Simulation summary

rhombohedral Pd2Te3 [R-3] | DFT-PBEsol | mean density of states in a window of roughly ±0.4 eV centred on EF 0.493 states/eV per atom
Y3Sn7 [Cmmm] | DFT-PBEsol | mean density of states in a window of roughly ±0.4 eV centred on EF 0.396 states/eV per atom
hexagonal RuIr3Co3 [P6_3/m], neutral Ir vacancy defect (Vac(Ir)), supercell size: 28 atoms | DFT-r2SCAN | mean density of states in a window of roughly ±0.4 eV centred on EF 1.105 states/eV per atom | spin polarisation near the Fermi level -5.01 % | largest local magnetic moment (spin contribution) 2.038 μB
monoclinic Hf3Nb4C2N5 [Cm], neutral Hf vacancy defect (Vac(Hf)) (site 2 of 3), supercell size: 42 atoms | HSEsol | mean density of states in a window of roughly ±0.4 eV centred on EF 0.241 states/eV per atom
monoclinic Hf2InTe4 [P2/m] | DFT-r2SCAN | mean density of states in a window of roughly ±0.4 eV centred on EF 0.419 states/eV per atom
Mg2Sc2Au2AgZn [P-4m2], neutral Sc-on-Ag antisite, 32-atom cell | DFT-PBEsol | mean density of states in a window of roughly ±0.4 eV centred on EF 0.584 states/eV per atom
monoclinic Hf5C4N [C2/m], Mo incorporated on the Hf sublattice (Mo(Hf)) (site 1 of 3), 1 in every 15 substituted | SCAN+rVV10 | mean density of states in a window of roughly ±0.4 eV centred on EF 0.186 states/eV per atom
tetragonal Ti2MoNi9 [P4/mmm], Ag incorporated on the Ni sublattice (Ag(Ni)) (site 3 of 4), 1 in every 36 substituted | DFT-PBEsol | mean density of states in a window of roughly ±0.4 eV centred on EF 1.178 states/eV per atom | spin polarisation near the Fermi level 4.47 % | cell spin magnetic moment 2.274 μB | largest local magnetic moment (spin contribution) 0.196 μB